We ran r²SCAN on the 10 non-hydroxyl O atoms (those within 4 Å of the defect) at interstitial H (charge +1; as a hydroxyl; nearest metals Ga at 2.4 Å, Zn at 2.5 Å, Zn at 2.7 Å, Zn at 2.8 Å and Ga at 2.9 Å) in amorphous form of InGaZnO₄ (remark: not checked against measurements; a learned potential made the glass; includes a lasting rearrangement of the glass; without the cell's charged background, about 0.2 eV higher per unit of positive charge) and found that its site-averaged initial-state O 1s CLBE shift relative to the same sites without the defect is 0.01 eV.